DFT results

a 2-atom Re cluster on monolayer WS2, lowest form found, unreacted with the surface / rev-vdW-DF2 (remark: the same calculation in r2SCAN+rVV10 missed its lab check; the intact adatom is only metastable; rests on an intact structure that is metastable against reacting with the surface) / binding energy per atom against isolated adatoms (positive if bound): 1.80 eV / energy to detach one atom as an isolated adatom: 3.60 eV
heavily doped InAs (F-43m) with 3.12% substitution of In by Al ([Al] = 5.6×10²⁰ cm⁻³), neutral dopants in a periodic supercell, lattice constants fixed at the undoped r2SCAN+rVV10 values, without SOC / HSE06 on r2SCAN geometries (remark: this method missed its lab check) / calculated change in the band gap on doping (between the host-like band edges): 0.028 eV
bare RuAl(110), ordered monolayer of the carboxylic acid C7H5F9O2 (R-COOH → RCOO* + ½ H2, R = 1H,1H,2H,2H-perfluorohexyl), 3.19 molecules per nm², 2 per cell / rev-vdW-DF2 (remark: this kind of calculation missed its lab check; r2SCAN+rVV10's magnetism here may be an artefact) / monolayer thickness (from the uncoated surface's top atom to the molecules', not counting H): 10.0 Å
bixbyite indium sesquioxide (Ia-3), vacant indium site paired with a titanium substitutional on indium, first In site 6-coordinate by O, mean 2.18 Å, second In site 6-coordinate by O, mean 2.19 Å, spin-only moments 1 μB (charge +1) and 0 μB (charge 0) / DD-r2SCAN (remark: one charge is never the lowest (negative U)) / mass-weighted displacement ΔQ between the charge states (+1/0): 3.43 amu^½ Å / largest displacement of an atom between the charge states (+1/0): 0.14 Å
gaseous MgCpCl⁻, doublet, anion of: chloro(cyclopentadienyl)magnesium / ωB97X-D3(BJ) / Hirshfeld charge on the Mg atom: 0.10 e / Hirshfeld charge on the cyclopentadienyl ligand: -0.59 e / Hirshfeld charge on the Cl atom: -0.51 e / Hirshfeld spin population on the Mg atom: 0.76 / Hirshfeld spin population on the cyclopentadienyl ligand: 0.17 / Hirshfeld spin population on the Cl atom: 0.07
Hf(NH<sub>3</sub>)I<sub>4</sub>/HfN(100) with mixed Hf/N termination / rev-vdW-DF2 / shortest bond from adsorbate Hf to surface N: 2.27 Å / shortest bond from adsorbate Hf to surface Hf: 3.25 Å / shortest bond from adsorbate I to surface Hf: 2.94 Å / Hf-I bond length within the adsorbate: 2.92 Å / Hf-N bond length within the adsorbate: 2.43 Å / N-H bond length within the adsorbate: 1.02 Å
freestanding (111)-oriented HfO<sub>2</sub> thin film 6 cation layers thick, cut from the ferroelectric orthorhombic Pca2_1 phase, P along [001], 1×2 supercell, 2 each of OH⁻ on the (+) polar surface and H⁺ on the (−) polar surface, Hf-site doping with 2 Al plus 1 O vacancy per 90 Å² supercell, Al in cation layer 1 counted from the (+) surface / one-shot HSE06 on r2SCAN+rVV10 orbitals and geometries (remark: the same calculation in r2SCAN+rVV10 missed its lab check; includes a lasting rearrangement of the host) / segregation energy from the film's middle (negative if favorable): -1.401 eV per Al
Pd_6 on F-terminated TiN(111), F filling every site of the next N layer, lowest total energy among the structures sampled, no cluster-surface reaction / RPBE (remark: the same calculation in r2SCAN+rVV10 missed its lab check; rests on an intact structure that is metastable against reacting with the surface; an idealized termination) / binding energy per atom against free atoms (positive if bound): 1.64 eV / energy to split into adsorbed clusters of 4 and 2 atoms: 3.01 eV / energy to split into adsorbed clusters of 3 and 3 atoms: 3.47 eV
the gas-phase protolysis WH2Cp2 + CH3C(O)OH → WH2(CH3C(O)O)Cp + CpH / PW6B95-D3(BJ)//ωB97X-D3(BJ) (remark: the same calculation in ωB97M-V missed its lab check on transition metals' reaction enthalpies) / reaction enthalpy at 298 K: 140.9 kJ/mol
bixbyite yttrium(III) oxide, calcium substitutional on yttrium, ground-state configuration in each charge state / HSE (remark: not checked against measurements) / change in formation energy at a hydrostatic volume change of -1.5% (charge -1, Fermi level at the valence band top): 44 meV / change in formation energy at a hydrostatic volume change of +1.5% (charge -1, Fermi level at the valence band top): -46 meV / change in formation energy at -2% biaxial strain in the (001) plane in the most favourable orientation (charge -1, Fermi level at the valence band top): 18 meV / change in formation energy at +2% biaxial strain in the (001) plane in the most favourable orientation (charge -1, Fermi level at the valence band top): -128 meV / change in formation energy at -1% strain under uniaxial stress along [110] in the most favourable orientation (charge -1, Fermi level at the valence band top): 1 meV / change in formation energy at +1% strain under uniaxial stress along [110] in the most favourable orientation (charge -1, Fermi level at the valence band top): -26 meV
AlN:Zn,Zr (16.7 and 16.7 cat%, respectively), layered hexagonal structure with the layers fixed flat, epitaxially strained to the (0001) plane of the wurtzite phase at +1% biaxial strain, single Al<sub>32</sub>Zn<sub>8</sub>Zr<sub>8</sub>N<sub>48</sub> SQS / HSE06 on r2SCAN+rVV10 geometries (remark: this method missed its lab check) / calculated band gap (counting any defect levels): 1.79 eV
hydroxylated monoclinic ZrO2(-111), with 4.5 bridging OH per nm², reaction O-Zr(C5H5)(NMe2)2* → O-ZrH(C5H5)(NMe2)* + MeN=CH2 (β-hydride elimination; following O-H* + ZrCp(NMe2)3 → O-Zr(C5H5)(NMe2)2* + HNMe2; the grafted Zr is bonded to two O of the surface), 1.33 nm² cell / r2SCAN+rVV10 (remark: the saddle may be that of another motion) / Zr-H distance at the transition state (a bond that the reaction forms): 1.84 Å / C-H distance at the transition state (a bond that the reaction breaks): 2.27 Å / Zr-N distance at the transition state (a bond that the reaction breaks): 4.09 Å / lower bound on the transition state's imaginary frequency: 57 cm-1
alpha-quartz silicon dioxide (P3<sub>2</sub>21), nitrogen substitutional on oxygen paired with a gallium substitutional on silicon, ground-state configuration in each charge state / r²SCAN (remark: the supercell may bias an open shell's anisotropy; not checked against measurements) / lowest principal value of the elastic dipole (positive if it expands the crystal) (charge -1, Fermi level at the valence band top): 1.0 eV / middle principal value of the elastic dipole (positive if it expands the crystal) (charge -1, Fermi level at the valence band top): 1.6 eV / highest principal value of the elastic dipole (positive if it expands the crystal) (charge -1, Fermi level at the valence band top): 5.8 eV
4H-carborundum (P6<sub>3</sub>mc), germanium substitutional on silicon paired with a boron substitutional on carbon, ground-state configuration in each charge state / r²SCAN (remark: not checked against measurements) / transition level above valence band (0/-1): 0.45 eV / pressure coefficient of the transition level's height above the valence band (0/-1): 3 meV/GPa / pressure coefficient of the transition level's depth below the conduction band (0/-1): -1 meV/GPa
clean GaN(10-10) surface, ordered monolayer of the carboxylic acid C8H8O2 (R-COOH → RCOO* + H*, R = benzyl, H* on a surface anion) / BEEF-vdW on rev-vdW-DF2 geometries (remark: not checked against measurements; a small difference, which magnifies errors) / reaction energy per added molecule (on going from 2.43 to 3.04 per nm², negative if favourable): -3.9 eV / reaction energy per added molecule (on going from 3.04 to 4.06 per nm², negative if favourable): -2.0 eV
H<sub>2</sub>O<sub>2</sub>(ads) on Ir(111) at a preadsorbed hfac coverage of 1.9 nm⁻², 1.61 nm² cell, hfac: hexafluoroacetylacetonate / optB88-vdW//rev-vdW-DF2 (remark: the same calculation in rev-vdW-DF2 missed its lab check on clean surfaces; an adsorbed state may be short-lived; the clean surface's cell may differ in width) / change in adsorption energy from the clean surface (positive if weaker): -0.26 eV